| Crystal | Symmetry | System | Theory | Remark | Isotropic component of the tin-119 hyperfine tensor [MHz] | Axial hyperfine parameter b(¹¹⁹Sn) in A∥ = a + 2b [MHz] |
|---|---|---|---|---|---|---|
| rutile tin(IV) oxide | P42/mnm, No. 136 | V_{O} center, charge +1, spin 1/2, about C2v symmetry, nucleus: Sn with 6 O at 2.06 to 2.08 Å, 3.76 Å from the atom with the most spin, mean of 2 alike | PBEsol on HSE06 geometries | the isotropic part lacks core polarization | -288 | -0.70 |
| wurtzite zinc monoxide | P63mc, No. 186 | Sn_{Zn} center, charge +1, spin 1/2, about C3v symmetry, nucleus: Sn with 4 O at 2.01 to 2.02 Å, part of the defect and with the most spin | DD-PBE0 on HSE06 geometries | probably depends on the cell's size; the isotropic part lacks core polarization | -8421 | -0.76 |